Simulation summary

r²SCAN+D4 gives TeBr<sub>2</sub> [Cmcm, no. 63] a highest zone-centre vibrational wavenumber neglecting the longitudinal-optical shift of 194 cm^-1.
r²SCAN+rVV10 gives BiTeCl [P6<sub>3</sub>mc, no. 186] a highest zone-centre vibrational wavenumber neglecting the longitudinal-optical shift of 196 cm^-1, a Raman shift of the strongest line from 150 to 450 cm⁻¹ of 153 cm^-1, a dS/dΩ of the strongest Raman line within 150–450 cm⁻¹ of 3554.8 10⁻⁹ per cm and steradian, a Raman efficiency summed over all non-longitudinal modes between 150 and 450 cm⁻¹ of 4269.1 10⁻⁹ per cm and steradian and a contribution of the strongest Raman mode between 150 and 450 cm⁻¹ to the total peak area above 50 cm⁻¹ (without longitudinal optical modes) of 30 %.
r²SCAN+rVV10 predicts that NaBr<sub>2</sub>Cl [P4/mmm, no. 123] has a highest zone-centre vibrational wavenumber neglecting the longitudinal-optical shift of 282 cm^-1, a Raman shift of the strongest line from 150 to 450 cm⁻¹ of 282 cm^-1, a dS/dΩ of the strongest Raman line within 150–450 cm⁻¹ of 13233.5 10⁻⁹ per cm and steradian, a Raman efficiency summed over all non-longitudinal modes between 150 and 450 cm⁻¹ of 13233.5 10⁻⁹ per cm and steradian and a peak area of the strongest Raman mode in the 150–450 cm⁻¹ region normalized to the area of the entire spectrum of 99 %.
r²SCAN+rVV10 gives Sn<sub>2</sub>Br<sub>3</sub>Cl<sub>3</sub> [R3, no. 146] a highest zone-centre vibrational wavenumber neglecting the longitudinal-optical shift of 277 cm^-1, a Raman shift of the strongest line from 150 to 450 cm⁻¹ of 194 cm^-1, a dS/dΩ of the strongest Raman line within 150–450 cm⁻¹ of 2306.4 10⁻⁹ per cm and steradian, a Raman efficiency summed over all non-longitudinal modes between 150 and 450 cm⁻¹ of 3499.6 10⁻⁹ per cm and steradian and a contribution of the strongest Raman mode between 150 and 450 cm⁻¹ to the total peak area above 50 cm⁻¹ (without longitudinal optical modes) of 33 %.
r²SCAN+rVV10 gives KBr<sub>2</sub>Cl [Pnma, no. 62] a highest zone-centre vibrational wavenumber neglecting the longitudinal-optical shift of 238 cm^-1, a Raman shift of the strongest line from 150 to 450 cm⁻¹ of 218 cm^-1, a dS/dΩ of the strongest Raman line within 150–450 cm⁻¹ of 2100.3 10⁻⁹ per cm and steradian, a Raman efficiency summed over all non-longitudinal modes between 150 and 450 cm⁻¹ of 4616.4 10⁻⁹ per cm and steradian and a peak area of the strongest Raman mode in the 150–450 cm⁻¹ region normalized to the area of the entire spectrum of 27 %.